Computed values

formula, system, functional, cell spin magnetic moment [Bohr magnetons], maximum local spin moment [Bohr magnetons]
zircon-type HfO4Si, "nitrogen-on-oxygen substitution, 1-in-24 replacement", PBE, 1, 0.493